* Bi₃SbS₆ (space group P2₁/m): a photovoltaic cell's simulation (drift-diffusion, with HSE06's gap and AMSET on r2SCAN's bands) power conversion efficiency under 450 nm laser illumination 23.7 %, fill factor under 450 nm laser illumination 80 %, short-circuit current per unit incident power under 450 nm laser illumination 362 mA/W, open-circuit photovoltage under laser excitation at 450 nm 0.82 V